Computed values

Crystal & Case & Method & Remark & Transition level above valence band of monoclinic HfO2 (0/-1) [eV] \\
\hline
O vacancy with 2 Al in place of 2 Hf beside it near the interface of monoclinic HfO2(001) on amorphous SiO2 & at a depth of 0.7 Å in monoclinic HfO$_2$ from interface 1 & HISS & one site in one model; one charge is only metastable; the same calculation in HSE06 missed its lab check & 6.56 \\